Calculated properties

At the r2SCAN meta-GGA level, vacancy-mediated migration of niobium in Ti2AlN in #194 (occupying the Al lattice site, associated with a missing Al atom) shows a Bader charge of Nb in the lowest-energy configuration of -0.83 e, a magnetic moment of Nb in the lowest-energy state of 0.01 Bohr magnetons, a ground-state relaxation volume of 2.6 Å3, a closest Nb-Ti contact in the lowest-energy structure of 2.83 Å and a closest Nb-Al contact in the lowest-energy structure of 2.95 Å.
According to DFT-LDA, (Sr, W) co-doped monoclinic Hf0.5Zr0.5O2 (P21/c) with 6.25% Sr and 6.25% W on the cation sites (zero pressure, one Hf14Zr14Sr2W2O64 SQS) (remark: not checked against measurements) has a shortest pseudocubic lattice parameter of 5.093 Å, an intermediate pseudo-cubic cell parameter of 5.187 Å and a length of the longest pseudocubic cell edge of 5.230 Å.
According to r2SCAN with semicore states, an O atom (bonded to 3 In at 2.05 to 2.14 Å) in amorphous In-Ga-Zn oxide (In:Ga:Zn = 4:1:1) (defect-free, quenched sample 7) (remark: such values missed their lab check; a learned potential made the glass; the sign means little, as η is near 1) has an electric quadrupole coupling constant C_Q of the O-17 nucleus of 4.65 MHz.
At the r2SCAN meta-GGA level, a Ga atom (bonded to 4 O; 3.67 Å from the defect) at an O vacancy (charge +2; the missing O was bonded to 2 Ga and 1 Zn; nearest metals Zn at 2.2 Å, Ga at 2.9 Å, Ga at 3.4 Å, Ga at 3.4 Å and Zn at 3.4 Å) in non-crystalline Ga-Zn oxide of metal composition Ga:Zn = 2:1 (remark: not checked against measurements; a learned potential made the glass; includes a lasting rearrangement of the glass; without the cell's charged background, about 0.2 eV higher per unit of positive charge; with the core hole its sign may differ) shows an initial-state Ga 1s core-level binding energy shift relative to the Ga average in the defect-free film of 0.34 eV and an initial-state chemical shift of the Ga 1s XPS binding energy from the same atom's defect-free value of -0.06 eV.
At the r2SCAN meta-GGA level, a substitutional palladium impurity at the titanium site in TiAlN2 in #141 (ordered alloy) (remark: not checked against measurements) shows a solution energy of Pd relative to bulk Pd and bulk Ti of 6.14 eV.
At the LAK on r2SCAN geometries level, a Zn atom (bonded to 4 O at 1.94 to 2.03 Å) (the 3rd highest in coupling of 3 such) in non-crystalline In-Zn oxide of metal composition In:Zn = 1:5 (quenched sample no. 6, free of defects) (remark: such values missed their lab check; a learned potential made the glass) shows a ⁶⁷Zn quadrupolar coupling constant C_Q of 12.7 MHz.
At the HSE06 on r2SCAN geometries level, a Ga atom (bonded to 4 O; 3.32 Å from the defect) at interstitial H (charge -1; as H on metal; nearest metals In at 1.9 Å, In at 1.9 Å, Zn at 2.3 Å, In at 2.7 Å and Ga at 3.3 Å) in amorphous In-Ga-Zn-O (In:Ga:Zn = 3:2:1) (remark: such values missed their lab check; a learned potential made the glass; usually not the lowest form at this charge; the sign means little, as η is near 1) shows a ⁷¹Ga quadrupolar coupling constant C_Q of 16.8 MHz.
According to transition-state theory on rev-vdW-DF2//r2SCAN+rVV10, the reaction Co(C5H5)(CO)* → Co(C5H5)* + CO* (further dissociation; following CoCp(CO)2 → Co(C5H5)(CO)* + CO*; the grafted Co is bonded to three Pt of the surface) on Pt(111) clean surface (surface supercell of 1.07 nm²) (remark: not checked against measurements; its electronic state is in doubt) has a base-10 logarithm of the rate constant (s⁻¹) at 100 °C, with the start of the path as the reference state of 8.2, a base-10 logarithm of the rate constant (s⁻¹) at 200 °C, with the start of the path as the reference state of 9.2, a base-10 logarithm of the rate constant (s⁻¹) at 300 °C, with the start of the path as the reference state of 9.9 and a base-10 logarithm of the rate constant (s⁻¹) at 400 °C, with the start of the path as the reference state of 10.4.
According to r2SCAN+rVV10 on rev-vdW-DF2 geometries, an ordered monolayer of the amine C18H39N (R-NH2 → RNH2*, R = octadecyl) on bare Ag(111) surface (remark: not checked against measurements; a small difference, which magnifies errors; at one density or more, not every molecule is bonded to the surface) has a reaction energy ΔE_r per molecule inserted into the monolayer (from 3.97 to 4.63 molecules/nm², negative if downhill) of -1.7 eV and a reaction energy ΔE_r per molecule inserted into the monolayer (from 4.63 to 5.56 molecules/nm², negative if downhill) of -2.5 eV.
At the rev-vdW-DF2 level, the band of the O-H stretch of hydrogen-bonded OH bonded to Si (one mode per cell) at the reacting site before the step O-Ru(EtCp)* + N2H4 → O-Ru(NHNH2)* + EtCpH (earlier: Ru(EtCp)(dmpd) binds at O-H and loses dmpd as Hdmpd; dmpd = 2,4-dimethylpentadienyl) on SiO2(101) (α-cristobalite, 4.9 single silanols/nm²) (simulation cell of 1.6 nm²) (remark: such values missed their lab check in r2SCAN+rVV10) shows an ω_harm of 3356 cm^-1.
According to HSE06 ΔSCF, an O atom (bonded to 1 Al at 1.77 Å and 2 In at 2.02 to 2.15 Å; 3.1 Å from the defect's centre; 2.0 Å into the amorphous InGaZnO4 from the interface) at an O vacancy with added S (charge 0; 1.6 Å into the amorphous InGaZnO4 from the interface) in a stack of amorphous Al2O3 on amorphous InGaZnO4 (remark: atoms' shifts narrowly missed their lab check; one small model of the interface) has a ΔBE (O 1s, same atom, with defect minus without) of 0.31 eV.
At the transition-state theory on PBEsol with r2SCAN+rVV10's prefactor level, a Mg monomer on Mo(211) (remark: the same calculation in r2SCAN+rVV10 missed its lab check on barriers) shows a hop frequency per pathway in the easiest direction at 25 °C of 6.3e+08 s⁻¹, a hop frequency per pathway in the easiest direction at 100 °C of 3.5e+09 s⁻¹, a hop frequency per pathway in the easiest direction at 250 °C of 2.5e+10 s⁻¹ and a hop frequency per pathway in the easiest direction at 400 °C of 7.3e+10 s⁻¹.
According to r2SCAN+rVV10//rev-vdW-DF2, N2H4 adsorbed on Ru(0001) precovered with 11.8 F per nm² (1.02 nm² cell) (remark: the same calculation in rev-vdW-DF2 missed its lab check on clean surfaces) has an adsorption energy (negative values indicate binding) of -3.26 eV and a ΔΔE_ads vs. clean surface (positive = weaker binding) of -1.35 eV.
According to LAK on r2SCAN geometries, an O atom (bonded to 3 Ga; 3.86 Å from the defect) at an O vacancy (charge 0; the missing O was bonded to 2 In and 2 Ga; nearest metals In at 2.0 Å, Ga at 2.0 Å, Ga at 2.4 Å, In at 2.9 Å and In at 3.4 Å) in non-crystalline In-Ga oxide of metal composition In:Ga = 1:1 (remark: such values missed their lab check; a learned potential made the glass) has an electric quadrupole coupling constant C_Q of the O-17 nucleus of 4.64 MHz.
At the rev-vdW-DF2 level, an ordered monolayer of the sulfonic acid C12H26O3S (R-SO3H → RSO3* + ½ H2, R = dodecyl) on bare Ta(110) (remark: this kind of calculation missed its lab check) shows an optimal packing density among 3.72, 4.35 and 5.21 (lowest energy per molecule) of 3.72 molecules/nm².
At the PBEsol on HSE06 geometries level, the zinc-zinc pair (Zn(Ga)–Zn(Ga)) in α-gallium mononitride (charge 0, spin 1, about Cs symmetry, nucleus: Ga with 4 N at 1.92 to 1.95 Å, 3.7 Å from the atom with the most spin, mean of 2 alike) (remark: probably depends on the cell's size) shows a nuclear quadrupole coupling constant (NQCC) of gallium-69 of -6.35 MHz and a site spin magnetisation (Voronoi-cell integration) of 0.000 electrons.
According to DD-PBE0 on HSE06 geometries, the titanium-hafnium pair (Ti(Zr)–Hf(Zr)) in monoclinic zirconium(IV) oxide in #14 (charge -1, spin 1/2, about C1 symmetry, nucleus: Hf with 7 O at 2.07 to 2.26 Å, part of the defect, 3.43 Å from the atom with the most spin) (remark: hardly checked against measurements for such a metal; the isotropic part lacks core polarization) has a Hf-177 isotropic HFCC of -0.35 MHz and a ¹⁷⁷Hf dipolar HFC A_dip (A∥ = A_iso + 2A_dip) of 0.06 MHz.
At the rev-vdW-DF2 level, the AbBcBbA BcCaCcB → AbBcBbA CaAbAaC interlayer slide in parallel bilayer WSi2N4 (under +2% biaxial strain, stacking listed bottom to top, anions in uppercase) (remark: not checked against measurements) shows an in-plane lattice constant held at that of the equally strained single layer of 2.967 Å, a change in the electrostatic potential discontinuity, top-side minus bottom-side vacuum of -351.0 mV, a 2D switchable OOP polarization (half the absolute change in dipole moment per area) of 1.554 pC/m, a peak shear stress between the layers of 525 MPa, a monolayer (1L) 2D stiffness C11 of 491.9 N/m and a monolayer (1L) 2D stiffness C12 of 120.8 N/m.
According to ωB97X-D3(BJ), the gas-phase reaction Ru(OH)Cl(CO)3 + H2O → Ru(OH)2(CO)3 + HCl has a R_Ru–Cl (reacting bond in reactant 1) of 2.34 Å, a MBO(Ru–Cl) for the reacting bond in the first reactant of 0.89, a first reactant's Hirshfeld charge on ruthenium of 0.41 e, a H–O interatomic distance for the bond undergoing reaction in the second reactant of 0.96 Å and a Mayer bond order of the second reactant's reacting hydrogen–oxygen bond of 1.00.
At the HSE06 hybrid DFT level, the vacancy-silicon pair (V(Ge)–Si(Ge)) in α-germanium (total spin moment of 0 μB in the 0 charge state and 1 μB in the -1 charge state, with a metastable structure in the -1 charge state) (remark: the spin is unsure; the pair isn't bound at some charges; depends on the cell's size; such values missed their lab check) shows a PL band width W(0 K) for electron capture by the 0 state of 0.03 eV and a photoluminescence linewidth at 0 K for recombination of a valence-band hole with the defect in charge state -1 of 0.04 eV.
At the PW6B95-D3(BJ)//ωB97X-D3(BJ) level, the gas-phase reaction Sc(CH3O)Br2 + CH3OH → Sc(CH3O)2Br + HBr (remark: the same calculation in ωB97M-V missed its lab check on transition metals' reaction enthalpies) shows an enthalpy change of the reaction at 298 K of 29.9 kJ/mol.
At the ωB97X-D3(BJ) level, the transition state of the gas-phase silylation ReCl5 + SiHCl3 → Re(SiCl3)Cl4 + HCl (triplet path) shows a Re···Cl separation in the bond undergoing cleavage of 2.48 Å, a Mayer bond order (MBO) of the Re–Cl bond being broken of 0.65, a H···Si separation in the bond undergoing cleavage of 1.82 Å, a Mayer bond order (MBO) of the H–Si bond being broken of 0.25, a distance between the Re and Si atoms of the bond being made of 2.73 Å and a Mayer bond order of the forming Re-Si bond of 0.59.
At the PBEsol on rescaled r2SCAN geometries level, an added chlorine atom in amorphous Ti35Si22N43 (average over simulation cells, lowest-energy site half occupied, in equilibrium with Cl2 treated as an ideal gas) (remark: not checked against measurements; a site's energy may be too low, if the glass itself settled; a most stable site has a host atom moved to another place, and a lower one may have been missed; the glass itself settled at a site, which makes this unsure; a learned potential made the glass) shows a log₁₀(p/bar) of the gas at 25 °C of -47.5, a log₁₀(p/bar) of the gas at 100 °C of -36.1 and a log₁₀(p/bar) of the gas at 400 °C of -16.1.
At the RPBE on r2SCAN+rVV10 geometries level, an MFM capacitor at 0 V (ferroelectric: Pca21 Hf0.5Zr0.5O2 (111), both electrodes: Pt (111)) (6 cation planes thick, ordered alloy, fcc Pt strained to fit the film, abrupt single-domain model, polarization counted from cubic fluorite, with 1/2 O removed for each outermost cation at its top interface) (remark: not checked against measurements; an electrode reconstructed; such voltages were far off in lab checks, mostly with the wrong sign) shows a V_built-in (top-electrode minus bottom-electrode electron barrier, zero electric displacement) of -0.21 V.
At the rev-vdW-DF2 level, the band of the O-H stretch of OH bonded to Hf (one mode per cell) at the reacting site before the step O-H* + MoF6 → O-MoF5* + HF on OH-covered monoclinic HfO2(-111) (2.3 terminal OH nm⁻², 2.3 bridging OH nm⁻²) (simulation cell of 1.3 nm²) (remark: other bonds also changed, which the equation doesn't show) shows an average length of the bonds undergoing the stretching vibration of 0.972 Å.
According to r2SCAN meta-GGA, substitutionally F-doped Zn2SnO4 (P4122) (3.12% of O sites, 1.5×10²¹ cm⁻³) (periodic dopant array (neutral), site among 3 Zn and 1 Sn, lattice not relaxed for doping (undoped r2SCAN), site symmetry 1, without SOC) (remark: not checked against measurements; another form is close in energy, and other methods may prefer it) has a M_rms·V_cell for dopant scattering of electrons (q = 0.81 Å⁻¹, states 1.69 eV from E_c) of 12 eV Å³.
According to PBEsol on r2SCAN geometries, Mn migration by the vacancy mechanism in Ni3Si in Pm-3m (on Ni's site, paired with a vacancy of Ni) (remark: the same calculation in r2SCAN missed its lab check; an upper bound) has an extrinsic diffusion activation energy (fixed vacancy concentration) of 1.09 eV.
At the HSE06 on r2SCAN geometries level, an In atom (bonded to 6 O; to 7 O without the defect; 2.45 Å from the defect) at an O vacancy (charge +2; the missing O was bonded to 2 In and 2 Ga; nearest metals In at 2.0 Å, Ga at 2.3 Å, Ga at 2.4 Å, In at 2.5 Å and In at 3.5 Å) in non-crystalline In-Ga oxide of metal composition In:Ga = 1:2 (remark: such values missed their lab check, which had only other elements; a learned potential made the glass) shows a QCC C_Q for In-115 of -157 MHz.
At the r2SCAN-D4//ωB97X-D3(BJ) level, the gas-phase dissociative ionization e⁻ + Hf(NMe2)3(OAc) → Hf(NMe2)2(OAc)⁺ + NMe2 + 2 e⁻ (remark: not checked against measurements) shows an E_th (thermochemical, 0 K) of 8.82 eV.
According to ωB97X-D3(BJ), gaseous BCl(OH)2 has a total dipole moment of 1.09 D.
At the G0W0@ωB97X-D3(BJ)//ωB97X-D3(BJ) level, gaseous ZrOI (name: iodooxozirconium) (remark: not checked against measurements) shows a vertical ionization energy from occupied level 7 (counted from the HOMO, degenerate levels as one) of 20.3 eV, a vertical ionization energy from occupied level 8 (counted from the HOMO, degenerate levels as one) of 25.9 eV, a vertical ionization energy from occupied level 9 (counted from the HOMO, degenerate levels as one) of 36.9 eV and a vertical ionization energy from occupied level 10 (counted from the HOMO, degenerate levels as one) of 37.8 eV.
According to r2SCAN meta-GGA, C on N's site next to Si on Al's site in wurtzite AlN in P63mc (charge 0, Cs symmetry) has a length of the defect's Si-C bond of 1.780 Å and a total spin moment m_spin of 0 Bohr magnetons.